Sc<sub>4</sub>SbTeSeS (P2/m)
functional: PET-MAD-S 1.6 (machine-learned potential)
mean atomic volume: 22.0 Å³ per atom

Ta<sub>3</sub>WMo<sub>8</sub> (Immm)
functional: PET-OMat-S (machine-learned potential)
mean atomic volume: 16.3 Å³ per atom

Cd<sub>2</sub>Sc<sub>3</sub>Ag (P4/mmm)
functional: MACE-MPA-0 (machine-learned potential)
mean atomic volume: 21.7 Å³ per atom

Al<sub>3</sub>GaP<sub>3</sub>Sb (Amm2)
functional: r²SCAN+rVV10+SOC
mean atomic volume: 22.3 Å³ per atom